formula	symmetry	theory	result
CdSiAsP	I2$_{1}$2$_{1}$2$_{1}$, No. 24	r²SCAN	mean Bader basin volume (Cd) 21.6 Å³; mean Bader basin volume (Si) 11.1 Å³; mean Bader basin volume (As) 29.3 Å³; mean Bader basin volume (P) 28.3 Å³
MgHfPt	Pnma, No. 62	r²SCAN	mean Bader basin volume (Mg) 6.2 Å³; mean Bader basin volume (Hf) 15.4 Å³; mean Bader basin volume (Pt) 34.9 Å³
Ta$_{3}$TeBr$_{7}$	Cm, No. 8	r²SCAN+rVV10	mean Bader basin volume (Ta) 14.6 Å³; mean Bader basin volume (Te) 35.3 Å³; mean Bader basin volume (Br) 31.3 Å³
Y$_{2}$Pd$_{3}$Au$_{4}$	C2/m, No. 12	r²SCAN	mean Bader basin volume (Y) 13.4 Å³; mean Bader basin volume (Pd) 18.3 Å³; mean Bader basin volume (Au) 20.9 Å³
AuV2O6	P-1	r²SCAN+U	mean Bader basin volume (Au) 18.2 Å³; mean Bader basin volume (V) 7.2 Å³; mean Bader basin volume (O) 14.8 Å³
V$_{11}$Rh	Immm, No. 71	r²SCAN	mean Bader basin volume (V) 12.6 Å³; mean Bader basin volume (Rh) 20.2 Å³
Ca2IrGa2	C2/c	r²SCAN	mean Bader basin volume (Ca) 14.6 Å³; mean Bader basin volume (Ir) 33.8 Å³; mean Bader basin volume (Ga) 22.7 Å³
ordered Sr$_{0.5}$Ca$_{0.5}$Ga	Cmcm, No. 63	r²SCAN	mean Bader basin volume (Sr) 24.0 Å³; mean Bader basin volume (Ca) 16.4 Å³; mean Bader basin volume (Ga) 37.8 Å³